Calculated properties

WC run on hexagonal AlCu2Ba (P6_3/mmc, no. 194) finished: electronic density of states near the Fermi level (within about 0.2 eV) = 0.557 states/eV per atom
PBEsol run on trigonal Hf3C2N (P-3m1, no. 164), +3.6% shear strain between [0001] and [1-100] finished: electronic density of states near the Fermi level (within about 0.2 eV) = 0.161 states/eV per atom, strain energy = 10.23 meV atom⁻¹, shear stress σs = 7.722 GPa
LDA run on cubic ZnNiPtHf (F-43m, no. 216), +2% biaxial strain in the (111) plane finished: electronic density of states near the Fermi level (within about 0.2 eV) = 0.567 states/eV per atom, mean Fermi speed = 5.003 10⁵ m/s, strain energy = 9.868 meV atom⁻¹, ⟨σ∥⟩ (tension positive) = 5.487 GPa
PBEsol run on monoclinic Ga3AuCa2 (Cm, no. 8) finished: electronic density of states near the Fermi level (within about 0.2 eV) = 0.422 states/eV per atom, GH = 37.21 GPa, VRH-averaged elastic modulus E = 93.46 GPa, Poisson's ratio from the Hill-averaged bulk and shear moduli = 0.256, vL (polycrystal) = 4.168 km s⁻¹, vt (polycrystal) = 2.388 km s⁻¹
r2SCAN run on HfW3B4 (Pmm2) finished: electronic density of states near the Fermi level (within about 0.2 eV) = 0.311 states/eV per atom
r²SCAN+SOC run on cubic perovskite FeBaO3 finished: electronic density of states near the Fermi level (within about 0.2 eV) = 0.138 states/eV per atom, largest local magnetic moment (spin contribution) = 3.450 μB, largest single-atom μ_orb (magnitude) = 0.015 μB
optB88-vdW run on gamma-TiCu (P4/nmm), +1.5% biaxial strain in the (110) plane finished: electronic density of states near the Fermi level (within about 0.2 eV) = 0.627 states/eV per atom, mean Fermi speed = 3.804 10⁵ m/s, strain energy = 4.471 meV atom⁻¹, ⟨σ∥⟩ (tension positive) = 3.425 GPa
r2SCAN run on hexagonal PtLaP (P6_3/mmc, no. 194), on the lattice of LaPtAs finished: electronic density of states near the Fermi level (within about 0.2 eV) = 0.245 states/eV per atom, Drude plasma energy ħω_p averaged over directions = 1.843 eV, bare in-plane plasma frequency ωp,ab = 2.110 eV, intraband plasma frequency ωp (E ∥ c) = 1.137 eV, directionally averaged resistivity–mean free path product = 62.01 10⁻¹⁶ Ω m², ρλ figure of merit for basal-plane transport = 49.34 10⁻¹⁶ Ω m²
r2SCAN run on ScPdCuSn (F-43m) finished: electronic density of states near the Fermi level (within about 0.2 eV) = 0.341 states/eV per atom, mean Fermi speed = 5.627 10⁵ m/s
HISS+SOC run on tetragonal InAgMg2Ba (I4mm, no. 107) finished: electronic density of states near the Fermi level (within about 0.2 eV) = 0.695 states/eV per atom
vdW-DF3-opt1 run on LaScZn2 (Fm-3m) (remark: doubtful: the average over energy may be far from the value at the Fermi level itself, and can even change the other way) finished: electronic density of states near the Fermi level (within about 0.2 eV) = 1.204 states/eV per atom
PBEsol run on tetragonal AgO (silver monoxide) (P4_2/mmc, no. 131) finished: electronic density of states near the Fermi level (within about 0.2 eV) = 0.440 states/eV per atom, mean Fermi speed = 3.598 10⁵ m/s, Drude plasma energy ħω_p averaged over directions = 3.403 eV, bare in-plane plasma frequency ωp,ab = 3.004 eV, intraband plasma frequency ωp (E ∥ c) = 4.085 eV, directionally averaged resistivity–mean free path product = 16.92 10⁻¹⁶ Ω m²
PBEsol run on Y2ZrP3 (I4/mmm), -1% biaxial strain in the (001) plane finished: electronic density of states near the Fermi level (within about 0.2 eV) = 0.258 states/eV per atom, strain energy = 3.869 meV atom⁻¹, ⟨σ∥⟩ (tension positive) = -3.071 GPa
AM05 run on tetragonal CdPtSc (I4mm, no. 107) finished: electronic density of states near the Fermi level (within about 0.2 eV) = 0.318 states/eV per atom, mean Fermi speed = 5.495 10⁵ m/s
PBEsol run on LiPdIn2 (Fm-3m) finished: electronic density of states near the Fermi level (within about 0.2 eV) = 0.262 states/eV per atom, mean Fermi speed = 10.45 10⁵ m/s, GH = 32.30 GPa, VRH-averaged elastic modulus E = 85.75 GPa, elastic constant C11 = 99.84 GPa, elastic constant C12 = 74.31 GPa
HSE06 run on AuAl (Pnma) finished: electronic density of states near the Fermi level (within about 0.2 eV) = 0.203 states/eV per atom